Calculated properties

Q: What does r2SCAN shifted to the HSE06 gap give for KBi(SO$_4$)Cl$_2$ (P2$_1$2$_1$2$_1$, No. 19)?
A: The RI (long-wavelength limit) is 1.78, the ion-clamped dielectric constant is 3.18, the refractive index n (λ = 589 nm) is 1.82, the optical anisotropy Δn in the long-wavelength limit is 0.054, the birefringence value (Δn) at λ = 589 nm is 0.066 and the V-number is 31.